Simulation summary

Cu$_{2}$HfP$_{2}$ [No. 164], Te$_\text{P}$ defect, 1 in 12 by DFT-PBEsol -> density of states within about 0.4 eV of the Fermi energy 0.196 states/eV per atom
Ca$_{2}$N, thin film exposing the (11-20) face, about 9 Å thick, with Ba for the outermost Ca by r2SCAN+rVV10 -> density of states within about 0.2 eV of the Fermi energy 0.333 states/eV per atom
ordered W$_{0.5}$Mo$_{0.5}$S$_{0.5}$Se$_{1.5}$ [No. 156], under -2% of biaxial strain in the (0001) plane by DFT-PBE -> computed largest eigenvalue gap in the neighborhood of the Fermi level 0.776 eV, computed E$_{gap}$ (HOMO-LUMO) 0.776 eV
ordered Mg$_{0.5}$Zn$_{0.5}$O(100) slab [No. 31], 6.6 Å film by PBE+D3(BJ) -> ionization energy 5.66 eV
InGa2AlO6 [R3], Hg substituting for Al, 1 in 4 by DFT-PBE -> substitutional energy 8.67 eV
Ga4Se3S [Cm] by PBEsol+D3 -> electron band mass 0.14 m₀
ordered Ge$_{0.75}$Si$_{0.25}$ [No. 156] by DFT-PBE -> computed E$_{gap}$ (HOMO-LUMO) 0.147 eV
NaCl-type HfC(110) slab, 4.9 Å film by DFT (LDA) -> E$_{vac}$ − E$_{F}$ 3.95 eV [experimental value: HfC (Fm-3m): work function = 3.47 eV (298 K)]